We ran PBEsol on r2SCAN geometries on the recoil ejection of F from the surface of rearranged form of bare monoclinic HfO2(001), then modified (O replaced by 2 F: 0.9 per nm²) (kick along the outward normal to the F atom, which has 2 F-Hf bonds to the surface and is outermost, 1.06 nm² cell at 0 K) (remark: not checked against measurements) and found that its unrelaxed removal energy of neutral F (all atoms fixed) is 7.62 eV.
When rhodium at the indium position (RhIn) in bixbyite indium oxide [Ia-3] (charge +2, spin 1, on the In site with 6 O at a mean 2.18 Å, about Ci symmetry, nucleus: In with 6 O at 2.10 to 2.45 Å, 3.39 Å from the atom with the most spin, mean of 2 alike) is calculated with HSE06 (remark: the isotropic part lacks core polarization), the ¹¹⁵In isotropic hyperfine constant is -1.88 MHz and the ¹¹⁵In dipolar hyperfine coupling T (A∥ = A_iso + 2T) is 3.26 MHz.